Crystal  Space group  Case  Method  Remark  Result
TaNbO5  Pmc21  +1.5% biaxial strain in the (010) plane  SevenNet-0 (machine-learned potential)  -  strain energy E_s 1.311 meV atom⁻¹; average in-plane normal stress (+ tensile, − compressive) 0.734 GPa
CdCl2  R-3m  +2% biaxial strain in the (0001) plane  LDA  -  strain energy E_s 3.955 meV atom⁻¹; average in-plane normal stress (+ tensile, − compressive) 1.330 GPa
GeSi5  Imm2  +3% uniaxial strain along [001], other dimensions held  CHGNet 0.3.0 (machine-learned potential)  -  strain energy E_s 4.719 meV atom⁻¹; stress along the uniaxial loading direction (positive for tension) 2.163 GPa
GeSi2O6  C222  +2.25% biaxial strain in the (001) plane, other dimensions held  rigid-ion Morse (force field)  -  strain energy E_s 12.27 meV atom⁻¹; average in-plane normal stress (+ tensile, − compressive) 5.657 GPa
ordered Cd0.6Zn0.4S0.6Se0.4  Cm  +2.25% uniaxial strain along [001]  Stillinger-Weber (force field)  -  strain energy E_s 3.724 meV atom⁻¹; stress along the uniaxial loading direction (positive for tension) 2.212 GPa
4H-carborundum  -  -4.5% biaxial strain in the (0001) plane  GFN1-xTB (tight binding)  -  strain energy E_s 75.87 meV atom⁻¹; average in-plane normal stress (+ tensile, − compressive) -25.45 GPa
Mn3Fe4Co  C2/m  -2% uniaxial strain along [100]  MEAM (force field)  -  strain energy E_s 2.412 meV atom⁻¹; stress along the uniaxial loading direction (positive for tension) -3.091 GPa
Zn5S4Te  I-4m2  -4.5% biaxial strain in the (001) plane  Stillinger-Weber (force field)  -  strain energy E_s 31.59 meV atom⁻¹; average in-plane normal stress (+ tensile, − compressive) -4.827 GPa
WTi3O8  P2/m  +2.25% shear strain between [010] and [001]  vdW-DF-cx  -  strain energy E_s 1.851 meV atom⁻¹; shearing stress (τ) 2.476 GPa
CdZnNbVO7  P1  -3% biaxial strain in the (001) plane, other dimensions held  PBE  doubtful  strain energy E_s 17.24 meV atom⁻¹
PbTiO3  P4mm  +2.4% biaxial strain in the (001) plane  r2SCAN  -  strain energy E_s 6.058 meV atom⁻¹; average in-plane normal stress (+ tensile, − compressive) 3.737 GPa
NbTi3Si2Ge2  Pmmm  +1% uniaxial strain along [001]  PET-OMAD-S (machine-learned potential)  -  strain energy E_s 0.721 meV atom⁻¹; stress along the uniaxial loading direction (positive for tension) 1.481 GPa